Computed values

C12H12ClFN2O3 (P-1, triclinic) by r2SCAN + SOC => valence spin splitting 0.00 meV, valence spin splitting coefficient α 0.00 eV Å, conduction spin splitting 0.00 meV, conduction spin splitting coefficient α 0.00 eV Å
Ca2ScHfP4 (P2/m, monoclinic) by DFT-r2SCAN => states at Fermi level with spin-orbit coupling 0.29 per eV per atom, cohesive energy with spin-orbit coupling 4.87 eV/atom
alpha-alane (AlH3) by DFT-r2SCAN => hole mass (in the ab plane) 3.1 m_e, hole mass (along c) 1.6 m_e
AgAu2In2 (P4/mbm, tetragonal) by DFT-r2SCAN => states at Fermi level with spin-orbit coupling 0.31 per eV per atom